DFT results

thermal atomic layer deposition of Mo on Mo(321) from MoOCl4 and B2H6, with MoOCl4 dosed first, doses: 10 Pa for 2 s then 100 Pa for 10 s, with 5 s purges; a mean-field microkinetic model on r2SCAN+rVV10//rev-vdW-DF2 (worse than guessing on published processes) (remark: this model missed its lab check; every site acts as a step edge in the model; saturation is unsure, as dense layers rebuild the surface; no growth of Mo, with solid B2O3 favoured; that may be false, as this functional puts deposition too far uphill); net Mo growth per cycle (100 °C): 0.00 atoms/nm²